Simulation summary

Compound; Symmetry; Case; Functional; Remark; Result
NaCd4P3; R-3m, no. 166; (11-20) slab, 10.8 Å slab; r²SCAN; -; surface energy 0.6 J/m²
Sc6Ge2PS3; P-1; Se substituting for S (site 1 of 2), 1 in 9; r²SCAN; -; density of states within about 0.4 eV of the Fermi level 0.231 states/eV per atom
ZrNi4Ag; F-43m; neutral Ag-on-Ni antisite, 24-atom cell; vdW-DF-C09; -; density of states within about 0.4 eV of the Fermi level 0.708 states/eV per atom
TaMo3S6Se2; P-6m2, no. 187; point defect Cl(Se), 1 in every 8 substituted; rVV10; -; density of states within about 0.4 eV of the Fermi level 0.170 states/eV per atom
CaAl2Se4; I422, no. 97; -; PET-MAD-S 1.6 (machine-learned potential); -; bulk modulus 40 GPa
Cd2SnSe3S; P1; -; HSE06; -; formation energy -0.6 eV per atom
TiNbV4; F-43m, no. 216; point defect Zr(Nb), 1 in every 4 substituted; PBEsol; -; substitution energy 0.3 eV
Na2Li2NpO5; Cm, no. 8; (010) slab, 9.0 Å slab; CHGNet 0.3.0 (machine-learned potential); -; surface energy 0.3 J/m²
InAuAs2; C2/m; -; MACE-MPA-0 (machine-learned potential); -; "shear modulus (Hill average) 18.15 GPa; Young's modulus (Hill average) 48.11 GPa; Poisson's ratio (Hill average) 0.326; longitudinal speed of sound in a polycrystal 2.923 km/s; transverse speed of sound in a polycrystal 1.487 km/s; elastic Debye temperature 173.6 K"
NiSbAs; Pmn2_1, no. 31; point defect Sb(Ni)^×, vs. pure elements, 24 atoms/cell; HSE06; doubtful: it includes the strain energy of another functional's geometry; formation energy 2.3 eV
SrNi3Si2; P6_3/mmc, no. 194; point defect V(Ni)^× (7-fold site), supercell of 36 atoms; HSE06; -; density of states within about 0.4 eV of the Fermi level 0.328 states/eV per atom
Ni3CuAl3; R3m; -; LDA; -; density of states within about 0.2 eV of the Fermi level 0.948 states/eV per atom